We ran rev-vdW-DF2 with HSE06 band edges on a Re-on-As substitution (Re(As)) in alpha-As₂Se₃ (Wyckoff site 4e with 3 Se neighbors at an average distance of 2.43 Å, chemical potentials set to those of the pure elements) (remark: a lower state may be missing; not checked against measurements) and found that its ΔHf (EF = E_VBM + Eg/2) is 2.09 eV and its energetically most favorable charge state, Fermi level halfway between VBM and CBM is 0.00 e.

When a Mg-on-Al substitution (Mg(Al)) in rhombohedral perovskite LaAlO₃ (chemical potentials referenced to the elemental phases) is calculated with HSE06 (remark: a lower state may be missing; not checked against measurements), the ΔHf (EF = E_VBM + Eg/2) is 1.89 eV, the energetically most favorable charge state, Fermi level halfway between VBM and CBM is -1 e, the defect formation energy at the valence band maximum (q = +1) is 3.94 eV, the defect formation energy at the valence band maximum (q = 0) is 4.28 eV and the defect formation energy at the valence band maximum (q = -1) is 4.63 eV.

When Gd substituting for Ge in hexagonal germanium oxide (chemical potentials referenced to the elemental phases) is calculated with r²SCAN with HSE06 band edges (remark: not converged with the cell's size; the guest's 4f shell is frozen; not checked against measurements), the ΔHf (EF = E_VBM + Eg/2) is -1.93 eV and the energetically most favorable charge state, Fermi level halfway between VBM and CBM is -1 e.

We ran rev-vdW-DF2 with HSE06 band edges on interstitial Si (Siᵢ) in zinc-blende ZnS (chemical potentials referenced to the elemental phases) (remark: a lower state may be missing; the guest may have taken a host atom's site; not checked against measurements) and found that its ΔHf (EF = E_VBM + Eg/2) is 4.28 eV and its energetically most favorable charge state, Fermi level halfway between VBM and CBM is 2 e.

We ran HSE06 on interstitial C (Cᵢ) in ordered AlSb₀.₅As₀.₅ [P4̄m2] (ordered alloy, elemental reference states for all atomic chemical potentials) (remark: a lower state may be missing; not checked against measurements) and found that its ΔHf (EF = E_VBM + Eg/2) is 3.94 eV, its energetically most favorable charge state, Fermi level halfway between VBM and CBM is 0.00 e, its defect formation energy at the valence band maximum (q = +1) is 3.77 eV, its defect formation energy at the valence band maximum (q = 0) is 3.94 eV and its defect formation energy at the valence band maximum (q = -1) is 4.89 eV.

When Mn on Te's site in alpha-TeO2 [P41212] (with the pure elements as reservoirs) is calculated with rev-vdW-DF2 with HSE06 band edges (remark: not checked against measurements), the ΔHf (EF = E_VBM + Eg/2) is -1.04 eV and the energetically most favorable charge state, Fermi level halfway between VBM and CBM is -1 e.

When Li on Zn's site in MgZnSe2 [P-4m2] (an ordered alloy, with the pure elements as reservoirs) is calculated with r²SCAN+rVV10 with HSE06 band edges (remark: not checked against measurements), the ΔHf (EF = E_VBM + Eg/2) is -0.35 eV and the energetically most favorable charge state, Fermi level halfway between VBM and CBM is -1 e.

When interstitial N (Nᵢ) in ordered Mg₀.₂₅Zn₀.₇₅Se [P4̄3m] (ordered alloy, at the chemical-potential limit that minimizes the defect formation energy, μ_N = -1.03 eV referenced to the element) is calculated with r²SCAN with HSE06 band edges (remark: a lower state may be missing; not checked against measurements), the ΔHf (EF = E_VBM + Eg/2) is 4.37 eV.

We ran r²SCAN with HSE06 band edges on interstitial Ag (Agᵢ) in rhombohedral BaTiO₃ [R3m] (chemical potentials referenced to the elemental phases) (remark: a lower state may be missing; not checked against measurements) and found that its ΔHf (EF = E_VBM + Eg/2) is 5.39 eV and its energetically most favorable charge state, Fermi level halfway between VBM and CBM is 2 e.

When interstitial Mn (Mnᵢ) in corundum-type Ga₂O₃ (chemical potentials referenced to the elemental phases) is calculated with HSE06 (remark: a lower state may be missing; a hybrid suits this metal reservoir poorly; not checked against measurements), the ΔHf (EF = E_VBM + Eg/2) is -0.36 eV, the energetically most favorable charge state, Fermi level halfway between VBM and CBM is 3 e, the defect formation energy at the valence band maximum (q = +4) is -9.05 eV, the defect formation energy at the valence band maximum (q = +3) is -7.32 eV, the defect formation energy at the valence band maximum (q = +2) is -4.63 eV and the defect formation energy at the valence band maximum (q = +1) is -0.39 eV.

We ran HSE06 on a vanadium-on-Nb substitution in B-Nb₂O₅ (chemical potentials referenced to the elemental phases) (remark: a hybrid suits this metal reservoir poorly; not checked against measurements) and found that its ΔHf (EF = E_VBM + Eg/2) is 1.92 eV, its energetically most favorable charge state, Fermi level halfway between VBM and CBM is 0.00 e, its defect formation energy at the valence band maximum (q = +2) is -0.50 eV, its defect formation energy at the valence band maximum (q = 0) is 1.92 eV, its defect formation energy at the valence band maximum (q = -1) is 4.30 eV and its defect formation energy at the valence band maximum (q = -2) is 7.48 eV.

We ran rev-vdW-DF2 with HSE06 band edges on interstitial K (Kᵢ) in ordered In₀.₅Al₀.₅P [P4̄m2] (chemical potentials referenced to the elemental phases) (remark: a lower state may be missing; not checked against measurements) and found that its ΔHf (EF = E_VBM + Eg/2) is 2.49 eV and its energetically most favorable charge state, Fermi level halfway between VBM and CBM is 1 e.